First-principles data

hydroxyl-covered monoclinic HfO₂(1̄11) with OH densities of 2.3 nm⁻² (terminal) and 2.3 nm⁻² (bridging), surface Hf atom (bonded to 6 O, and to O of the adsorbate; 1.9 Å below the adsorbate-free surface's top heavy atom; one of 2 alike) beside intact adsorbed MeSO3H, adsorbed at a surface density of 0.76 × 10¹⁴ per cm² | r²SCAN+rVV10 (remark: at best metastable, as a reacted form is lower) | shortest bond length Hf-O 2.02 Å | longest bond length Hf-O 2.26 Å | bond length Hf-O (to the adsorbate) 2.39 Å